When the gas-phase ion-pair dissociation e⁻ + HfCl(NH3) → Hf(NH3)⁺ + Cl⁻ + e⁻ is calculated with B2GP-PLYP-D3(BJ)//ωB97X-D3(BJ) (remark: not checked against measurements; spin-contaminated), the minimum energy thermochemically required for the reaction at 0 K is 7.43 eV.
When the gas-phase ion-pair formation e⁻ + W(tBu)Cl5 → W(tBu)Cl4⁺ + Cl⁻ + e⁻ is calculated with B2GP-PLYP-D3(BJ)//ωB97X-D3(BJ) (remark: not checked against measurements; a ground state's spin is unsure), the minimum energy thermochemically required for the reaction at 0 K is 6.31 eV.
When the gas-phase ion-pair formation e⁻ + BF3(NHMe2) → BF3⁻ + HNMe2⁺ + e⁻ is calculated with r2SCAN-D4//ωB97X-D3(BJ) (remark: not checked against measurements), the minimum energy thermochemically required for the reaction at 0 K is 9.54 eV.
We ran B2GP-PLYP-D3(BJ)//ωB97X-D3(BJ) on the gas-phase dissociative ionization e⁻ + InEt2Cl → InEtCl⁺ + C2H5 + 2 e⁻ (remark: not checked against measurements) and found that its minimum energy thermochemically required for the reaction at 0 K is 9.14 eV.
We ran CCSD(T)//ωB97X-D3(BJ) on the gas-phase dissociative ionization e⁻ + BCl(NMe3) → BCl + NMe3⁺ + 2 e⁻ (remark: not checked against measurements) and found that its minimum energy thermochemically required for the reaction at 0 K is 8.36 eV.
We ran r2SCAN-D4//ωB97X-D3(BJ) on the gas-phase dissociative ionization e⁻ + HfPhCl3 → HfCl3⁺ + Ph + 2 e⁻ (remark: not checked against measurements) and found that its minimum energy thermochemically required for the reaction at 0 K is 11.41 eV.
We ran r2SCAN-D4//ωB97X-D3(BJ) on the gas-phase EI fragmentation pathway SiHClBr + e⁻ → SiClBr + H⁺ + 2e⁻ (remark: not checked against measurements) and found that its minimum energy thermochemically required for the reaction at 0 K is 15.82 eV.
When the gas-phase EI fragmentation pathway Mg(SiH3)Cl + e⁻ → Mg(SiH3) + Cl⁺ + 2e⁻ is calculated with B2GP-PLYP-D3(BJ)//ωB97X-D3(BJ) (remark: not checked against measurements), the minimum energy thermochemically required for the reaction at 0 K is 17.67 eV.
When dissociative electron attachment to gas-phase CoF2(OH) yielding F⁻ and CoF(OH) is calculated with r2SCAN-D4//ωB97X-D3(BJ) (remark: not checked against measurements), the minimum energy thermochemically required for the reaction at 0 K is 0.44 eV.
When the gas-phase dissociative ionization e⁻ + CoCp(OH2) → CoCp⁺ + H2O + 2 e⁻ is calculated with r2SCAN-D4//ωB97X-D3(BJ) (remark: not checked against measurements), the minimum energy thermochemically required for the reaction at 0 K is 7.68 eV.
We ran ωB97M-V//ωB97X-D3(BJ) on the gas-phase dissociative ionization e⁻ + RhCp(NMe3) → RhCp + NMe3⁺ + 2 e⁻ (remark: not checked against measurements) and found that its minimum energy thermochemically required for the reaction at 0 K is 8.83 eV.
We ran ωB97M-V//ωB97X-D3(BJ) on the gas-phase dissociative electron attachment e⁻ + Nb(NtBu)Br2 → Nb(NtBu)Br + Br⁻ (remark: not checked against measurements) and found that its minimum energy thermochemically required for the reaction at 0 K is 1.00 eV.
We ran ωB97M-V//ωB97X-D3(BJ) on the gas-phase ion-pair formation e⁻ + Ni(CO)2(PMe3) → Ni(CO)2⁻ + PMe3⁺ + e⁻ (remark: not checked against measurements; the double hybrid and the other functionals disagree) and found that its minimum energy thermochemically required for the reaction at 0 K is 8.80 eV.
We ran ωB97M-V//ωB97X-D3(BJ) on the gas-phase ion-pair formation e⁻ + Ru(Me-amd) → Ru⁺ + Me-amd⁻ + e⁻ (Me-amd: N,N'-dimethylacetamidinato) (remark: not checked against measurements; a ground state's spin is unsure; an atom's spin-orbit lowering may be too small) and found that its minimum energy thermochemically required for the reaction at 0 K is 8.17 eV.
We ran ωB97M-V//ωB97X-D3(BJ) on the gas-phase EI fragmentation pathway CF3SH + e⁻ → CF3S + H⁺ + 2e⁻ (parent molecule: trifluoromethanethiol) (remark: not checked against measurements) and found that its minimum energy thermochemically required for the reaction at 0 K is 17.31 eV.
We ran CCSD(T)//ωB97X-D3(BJ) on the gas-phase electron-impact dissociative ionization e + MnCl3 → MnCl2⁺ + Cl + 2e (remark: not checked against measurements; spin-contaminated) and found that its minimum energy thermochemically required for the reaction at 0 K is 12.37 eV.